| crystal | system | theory | remark | shortest bond length Ni-Si [Å] | longest bond length Ni-Si [Å] | bond length Ni-Cl (to the adsorbate) [Å] | bond length Ni-Zr (to the adsorbate) [Å] |
|---|---|---|---|---|---|---|---|
| bare, unpassivated NiSi(010) (space group No. 62, Pnma setting, b shortest) | surface Ni atom (bonded to 4 Si, and to Cl and Zr of the adsorbate; level with the adsorbate-free surface's top heavy atom; one of 2 alike) beside intact adsorbed ZrCl4, areal coverage of 0.89 per square nanometer | r2SCAN+rVV10 | the thin slab distorts; the surface is metastable, as it has a lower form; a bond of the surface opens | 2.28 | 2.49 | 2.29 | 3.01 |